Calculated properties

| Formula | Case | Theory | Remark | ΔBE(O 1s) relative to the O mean in the defect-free film [eV] |
|---|---|---|---|---|
| amorphous InGaZnO4 of low density (5.24 g/cm³) | O atom (neighbours Ga at 1.83 Å (which has 4 O), Ga at 1.85 Å (4 O), Zn at 1.94 Å (4 O)), defect-free, quenched sample 6 | LAK ΔSCF on r2SCAN geometries | not checked against measurements; a learned potential made the glass | 0.21 |